Simulation summary

With DD-PBE0 on HSE06 geometries, we obtain for Y on Hf's site in HfO2 in Pca21 (charge 0, spin 1/2, about C1 symmetry, nucleus: O with 2 Hf at 2.02 to 2.13 Å and 1 Y at 2.43 Å, 2.34 Å from the atom with the most spin) (remark: a lower, rearranged state exists; the defect's images may have set the spin's place; the electron may be partly the host's own) an isotropic ¹⁷O hyperfine coupling a of -38.4 MHz, an axial ¹⁷O hyperfine coupling b (A∥ = a + 2b) of -59.1 MHz, a quadrupole coupling eQVzz/h of ¹⁷O of -6.08 MHz and a net spin on the atom (in its Voronoi cell) of 0.368 electrons.

With r2SCAN on HSE06 geometries, we obtain for a Ta interstitial defect (Ta(i)) in alpha-Al2O3 in #167 (charge +2, spin 1/2, about Ci symmetry, nucleus: O with 4 Al at 1.88 to 2.20 Å and 1 Ta at 2.11 Å, 2.11 Å from the atom with the most spin, mean of 2 alike) (remark: this charge is never the stable one; in a test radical the isotropic part was over 25% off the all-electron value) an isotropic ¹⁷O hyperfine coupling a of -3.83 MHz and an axial ¹⁷O hyperfine coupling b (A∥ = a + 2b) of -5.49 MHz.